Calculated properties

We ran HSE06 on LN-type zinc metatitanate and found that its calculated smallest direct gap is 4.649 eV. Experimentally, ZnTiO3 (R-3) has a band gap of 3.1 eV.
We ran r²SCAN+D3(BJ) on C4Cl3CoO4Sn (R3) (remark: without LO-TO splitting) and found that its highest zone-center phonon frequency is 2164 cm⁻¹.
When Cu8 Ta1 (I4/mmm) is calculated with r2SCAN, the density of states within about 0.2 eV of the Fermi level is 0.548 states/eV per atom.
When Cr1 Pd1 Se4 (P2/m) is calculated with r²SCAN+rVV10, the density of states within about 0.2 eV of the Fermi level is 0.385 states/eV per atom, the spin polarisation near the Fermi level is 26.42 % and the largest spin moment on one atom is 2.959 μB.